| Crystal | Space group | Functional | Incompressibility [GPa] |
|---|---|---|---|
| Hg$_3$PbTe$_4$ | P$\bar{4}$3m | SG4 | 36 |